Calculated properties

a free-standing (111) film of 5 cation layers cut from non-polar orthorhombic (Pbcn) HfO2, indexed on a 4.9 × 5.7 × 5.2 Å cell, bare by r2SCAN+rVV10 (remark: not checked against measurements; it may have no barrier to the lower form; only metastable) => specific surface energy (mean of both faces) 1.71 J/m^2, ΔE vs. bulk monoclinic (P21/c) 632.9 meV per cation, E_rel with respect to the lowest minimum located for this film 80 meV per cation, absolute difference in E_vac between the top and bottom surfaces 0.00 eV
antipolar Pbca Hf₀.₅Zr₀.₅O₂ (211) slab in vacuum (5 cation layers), layered order with alternate Hf and Zr planes, 10.0 × 5.2 × 5.1 Å reference cell for indices, -1.5% biaxial lattice strain, no surface passivation by LDA on r2SCAN+rVV10 geometries (remark: not checked against measurements) => specific surface energy (mean of both faces, relative to the equally strained crystal) 1.42 J/m^2, energy above the unstrained bulk P21/c phase 413.2 meV per cation, ΔE_bulk of the parent crystal at the same strain vs. the strain-free m-phase (P21/c) 24.9 meV per cation, absolute difference in E_vac between the top and bottom surfaces 0.05 eV